Computed values

Within B3LYP-D4/C-PCM with no outer waters, the [In(C<sub>3</sub>H<sub>11</sub>N<sub>2</sub>)(OH)(H<sub>2</sub>O)<sub>4</sub>]3+ cation in aqueous media (octahedral, singlet, ligand bound by 1 amine N, protonated at amine N; ligand, in any protonation state: 1,3-diaminopropane) is found to have an In-N(amino) bond length of 2.233 Å, an In–O(hydroxo) bond length of 2.072 Å, a shortest indium–water bond length of 2.256 Å and a longest In–OH2 bond length of 2.265 Å.